First-principles data

PBEsol predicts that AgCuAl2O4 (P-6m2) (-3.6% (0001) biaxial strain) has an ε(0) of 10.6. PBEsol predicts that SrIn2Se4 (I422) (using the CaIn2Se4 cell parameters) has an ε(0) of 13.4. r2SCAN gives BaCu2GeS4 (P3121) an ε(0) of 10.4. PBEsol gives MgCdIn4O8 (F-43m) an ε(0) of 10.4. In experiments on AlAs (F-43m), the static permittivity is 10 (zincblende). PBEsol+D4 predicts that zinc-blende AlAs has an ε(0) of 11.4. r2SCAN predicts that MgCuVO4 (Cmcm) has an ε(0) of 12.3. r2SCAN predicts that Mg2HfTiO6 (R3) (-0.75% strain applied along the [0001] axis) has an ε(0) of 20.6. r2SCAN gives C-type Lu2Si2O7 (at 4 gigapascals) an ε(0) of 8.3. PBEsol gives In2LuAlS6 (R3) (on the lattice of Y2LuAlS6) an ε(0) of 21.4. PBEsol gives Mg2Zn2S3Se (Pm) an ε(0) of 8.1. r2SCAN gives Sb2ScAlO6 (R3m) (+2.25% shear deformation between [1-100] and [0001]) an ε(0) of 13.0. r2SCAN gives Mg2Zn4S5Te (P3) an ε(0) of 8.4.